First-principles data

Task: estimate the GGA-PBEsol result for the (110) surface of K2RbCl3 (space group I4/mmm) (9.5 Å film).
Answer: γ$_{surf}$ 0.12 J m-2

Task: estimate the MS2 result for a (001)-oriented NaCl-type AlAs surface (film 15.8 angstroms in thickness) (remark: doubtful: it includes the strain energy of another functional's geometry).
Answer: γ$_{surf}$ 0.51 J m-2

Task: estimate the r²SCAN result for tetragonal Ta$_{5}$Si$_{3}$.
Answer: density of states N(E) averaged over approximately E$_{F}$ ± 0.4 eV 0.330 states/eV per atom

Q: What does GGA-PBE give for a nanosheet of ReVSe$_{4}$?
A: The average nearest-neighbor distance is 2.490 Å, the geometric thickness (center to center of the outermost atoms) is 3.262 Å, the a is 3.276 Å, the b-axis lattice constant is 5.699 Å and the mean nearest-neighbour (NN) distance of selenium for a coordination number of 3 is 2.500 Å.

Task: estimate the PET-OMat-S (machine-learned potential) result for a substitutional Se impurity at the Sb site in SrLiSb (space group Pnma) (1 of 8 replaced).
Answer: energy of substitution -0.73 eV

Task: estimate the r²SCAN result for the (100) surface of γ-P3N5 (space group Imm2) (5.2 Å film).
Answer: conduction band minimum below the vacuum level 4.77 eV

Q: What does GGA-PBEsol give for a neutral S-on-Li antisite in LiAlS2 (space group P3m1) (36-atom cell)?
A: The mean radial shift ⟨Δr⟩ of the defect's first neighbours (negative if inward) is 0.112 Å and the maximum host-atom displacement is 0.152 Å.

Q: What does r²SCAN give for a (001)-oriented rocksalt AgBr surface (space group Fm-3m) (film 5.8 angstroms in thickness)?
A: The ionisation energy is 6.01 eV.
As measured, AgBr (Fm-3m) has an ionisation energy of 6 eV (p-type).

Task: estimate the GGA-PBE result for AgSb (space group P4/mmm).
Answer: density of states N(E) averaged over approximately E$_{F}$ ± 0.4 eV 0.406 states/eV per atom

Task: estimate the PET-MAD-S 1.6 (machine-learned potential) result for SnSi$_{2}$CGe$_{2}$ (space group P3m1).
Answer: E$_{form}$ 0.24 eV atom⁻¹

Task: estimate the LDA result for a (111)-oriented NiSi$_{2}$ surface (space group Fm-3m) (film 15.6 angstroms in thickness).
Answer: E$_{vac}$ − E$_{F}$ 4.67 eV
In experiments on NiSi2 (Fm-3m), the work function is 5.03 eV.

Q: What does GGA-PBE give for ScZnAlO4 (space group R3m) (remark: doubtful: it includes the strain energy of another functional's geometry)?
A: The E$_{form}$ is -2.77 eV atom⁻¹.